- CuI (space group F-43m), in shear on (111) along [1-10], other stresses relaxed: r2SCAN distance between the Cu-I neighbours that the load stretches most (at 38.5% shear strain) 2.729 Å, distance between the Cu-I neighbours that the load stretches most (at 42% shear strain) 2.772 Å, distance between the Cu-I neighbours that the load stretches most (at 43.8% shear strain) 2.786 Å